Calculated properties

| compound | symmetry | case | experimental value | functional | remark | result |
|---|---|---|---|---|---|---|
| BaCuInH6 | F-43m | (110) facet, 8.1 Å film | - | PBE+D4 | - | work function 3.77 eV |
| CsKH2F4 | I422 | - | - | RPBE | - | electron effective mass 0.57 electron masses |
| InGaPAs | P3m1 | (11-20) surface, 4.1 Å film | - | PBE | - | mean distance to the nearest neighbour 2.400 Å; distance between the film's outermost nuclei 2.541 Å; shortest distance between two atoms 2.331 Å |
| B1 cesium iodide | - | (001) facet, 7.6 Å film | CsI (Pm-3m): electron affinity 0.1 eV | PBE | - | electron affinity 1.43 eV |
| antifluorite potassium telluride | - | - | - | PBE | - | static dielectric constant 6.2 |
| SnGe2Te3 | Cm | (010) surface, 4.2 Å film | - | PBE | doubtful: it includes the strain energy of another functional's geometry | surface energy 0.15 J/m² |
| In2GaAl2N5 | R3m | neutral In on the Al site (site 1 of 2), 30-atom cell, from the pure elements | - | SevenNet-0+D3(BJ) (machine-learned potential) | - | formation energy 2.65 eV |
| NbW2 | I4/mmm | (100) facet, 8.0 Å film | - | PBE | - | work function 4.04 eV |
| InAlAsSb | R3m | neutral In-on-As antisite, 28-atom cell | - | PBE | - | mean outward shift of the defect site's first shell of neighbours 0.129 Å; largest shift of a host atom 0.258 Å |
| In3Ga3S2Se4 | Cm | - | - | rev-vdW-DF2 | - | electron effective mass 0.11 electron masses |
| Hf2SeSTe2 | - | two-dimensional crystal | - | PBEsol | doubtful: it includes the strain energy of another functional's geometry | energy of mixing from HfSeTe and HfSTe as such sheets -0.558 meV/atom |
| CdGePAs | R3m | (11-20) facet, 4.1 Å film | - | PBEsol | - | ionization energy 5.51 eV |
| Nb3W2C2N3 | P3m1 | B at the C position (site 1 of 2), 25% B | - | revPBE | - | density of states within about 0.4 eV of the Fermi level 0.254 states/eV per atom |
| ZrTiSe4 | - | sheet | - | PBE | - | work function 5.34 eV |
| ScGa2AlO6 | Cm | neutral Li interstitial, 30-atom cell, from the pure elements | - | r²SCAN | doubtful: it includes the strain energy of another functional's geometry | formation energy 0.77 eV |
| Ge7Si3 | R3m | neutral vacant Ge site (site 3 of 7), 30-atom cell | - | PBEsol | - | mean outward shift of the defect site's first shell of neighbours -0.380 Å; largest shift of a host atom 0.465 Å |